- A15 Mo3Al (space group Pm-3n, cubic), r2SCAN-optimized geometry: HSE06 ρ₀λ product (constant mean free path approximation) 14.2 ×10⁻¹⁶ Ω m²
- OH-terminated amorphous HfO2 (6.7 OH nm⁻²), reaction Ti(NMe2)4 → Ti(NMe2)3* + NMe2* (Ti(NMe2)4 = tetrakis(dimethylamido)titanium), 1.19 nm² periodic slab model: HSE06-D3(BJ)//r2SCAN+rVV10 (remark: r2SCAN+rVV10 missed its lab check on barriers; a lower path may exist; includes a rearrangement of the surface; one patch of a glass that a learned potential made) ΔE‡ (from the adsorbed state) 0.98 eV
- OH-terminated amorphous TiO2 (4.1 OH nm⁻²), reaction MoCl5 → MoCl4* + Cl* at a full inhibitor layer of 3-hexyne (bound by hexyne + H* → C6H11*; 2.7 per nm²), 1.46 nm² periodic slab model: HSE06-D3(BJ)//r2SCAN+rVV10 (remark: not checked against measurements; one patch of a glass that a learned potential made) adsorbed-product state energy with respect to the isolated reactants -0.93 eV
- clean C54-TiSi2(001) surface, inhibitor layer of 3-hexyne (bound by hexyne → C6H9* + H*), 1.57 nm² periodic slab model: optB88-vdW//r2SCAN+rVV10 (remark: r2SCAN+rVV10 missed its lab check on layers' densities and losses; the slab has a lower form) saturated surface coverage, with filling stopped when sites run out or the energy gain per further molecule is more than 1.9 eV below that of the first 2.6 molecules per nm²
- reaction cyclo[CH(Si)CHCHCHCH]* → (Cp)* + Si* on Sc/Si-terminated ScSi(010) (axes c < a < b): harmonic transition-state theory on optB88-vdW//rev-vdW-DF2 (remark: the same calculation in rev-vdW-DF2 missed its lab check on barriers; the saddle has no imaginary mode on a rigid slab) log10 k_f(200 °C) in s⁻¹ 10.2, log10 k_f(300 °C) in s⁻¹ 10.6, log10 k_f(400 °C) in s⁻¹ 10.8
- SiO adsorbed on Si-terminated NiSi2(111): RPBE//rev-vdW-DF2 (remark: the same calculation in rev-vdW-DF2 missed its lab check on binding energies) ΔG_ads (harmonic approximation, 200 °C, 10 Pa) -0.87 eV, ΔG_ads (harmonic approximation, 300 °C, 10 Pa) -0.62 eV, ΔG_ads (harmonic approximation, 400 °C, 10 Pa) -0.37 eV
- Ca3Ti2O7 member of the Ruddlesden-Popper homologous series, (001) film at -2% biaxial strain, space group Cmc21: HSE06 on r2SCAN+rVV10 geometries (remark: not checked against measurements) calculated VBM–CBM gap 4.16 eV
- 3C-SiC (space group F-43m), interstitial B: HSE06 (remark: a lower state may be missing; a charge may not be stable; this method missed its lab check on levels) E_ZPL (hole capture, initial charge +2) 1.40 eV, relaxation energy for hole capture in charge state +2 0.78 eV, mean energy of the phonons coupled to hole capture by a centre of charge +2 69 meV, lower-bound estimate of the Huang–Rhys parameter S for hole trapping in charge state +2 11.3, classical barrier ΔE_b for non-radiative hole capture in the +2 charge state 0.12 eV, PL peak position for radiative hole capture by the +2 charge state 0.62 eV